Simulation summary

compound  space group  functional  energy at which direct absorption first reaches 1 per micrometre [eV]  calculated blueshift of the absorption onset from the bandgap [eV]  energy at which direct absorption first reaches 10 per micrometre [eV]  linear absorption coefficient (direct transitions, 589 nm) [per μm]  maximum theoretical PV efficiency for a 0.5-micrometer-thick absorber (direct absorption only) [%]
Rb4TlI5  Immm, orthorhombic  r2SCAN+rVV10 shifted to the HSE06 gap  4.17  0.03  4.17  0.00  0.0
FeCrO4F  C2/c, monoclinic  r2SCAN+U shifted to the HSE06 gap  3.37  0.14  3.46  0.00  1.8
C9H12N4O  P-1  r2SCAN+rVV10 shifted to the HSE06 gap  4.80  0.06  4.87  0.00  0.0
SrI2 (strontium iodide)  Pbca, orthorhombic  r2SCAN shifted to the HSE06 gap + SOC  4.78  0.16  5.12  0.00  0.0